Calculated properties

a free-standing (111) film of 5 cation layers cut from polar orthorhombic (Pca21) Hf0.5Zr0.5O2, polar axis c, Hf and Zr in alternate planes, 1×2 cell, with 3 × (OH⁻ added on the positive face and H⁺ added on the negative face) per 91 Å² cell
functional: PBEsol on r2SCAN+rVV10 geometries
remark: not checked against measurements; sensitive to the arrangement of H
vacuum level difference between the polar faces (positive minus negative): 0.72 eV

a free-standing (101) film of 8 cation layers cut from polar orthorhombic (Pca21) HfO2, polar axis c, with 1 × (NH2⁻ added on the positive face and H⁺ added on the negative face) per 36 Å² cell
functional: r2SCAN+rVV10
remark: not checked against measurements; sensitive to the arrangement of H
vacuum level difference between the polar faces (positive minus negative): 0.35 eV
shift in bulk-based ionization potential from the bare-slab value (averaged over both surfaces): -0.45 eV

polar o-phase (Pca21) ZrO2 (001) film with 6 layers of metal ions and vacuum on both sides, polar axis c, with 4 H2O taken up on each face and 1 × (H⁺ taken off on the positive face and H⁺ added on the negative face) per 27 Å² cell
functional: r2SCAN on r2SCAN+rVV10 geometries
remark: not checked against measurements; some molecules are loosely bound and turn easily; sensitive to the arrangement of H
vacuum level difference between the polar faces (positive minus negative): -0.23 eV